First-principles data

Formula	Symmetry	lab value	Functional	Enthalpy of formation [eV per atom]
Bi2O2(SO4)	C2/c	-	DFT-r2SCAN	-1.48
KMg2HTe2	P4/mmm	-	r2SCAN+rVV10	-0.89
CuI	Pnma, orthorhombic	CuI (marshite, F-43m): formation enthalpy = -67.8 kJ/mol (298 K)	HSE06+D3	-0.25
Mo₆Ni₃GeN₂	C2, monoclinic	-	DFT-r2SCAN	-0.24